{"compound": "PtNiGeSi", "space_group": "Pm, #6", "method": "MACE-MPA-0 (machine-learned potential)", "shear modulus (Hill average) [GPa]": 60.06, "Young's modulus (Hill average) [GPa]": 159.2, "Poisson's ratio (Hill average)": 0.325, "longitudinal speed of sound in a polycrystal [km/s]": 4.775, "transverse speed of sound in a polycrystal [km/s]": 2.431, "elastic Debye temperature [K]": 332.7}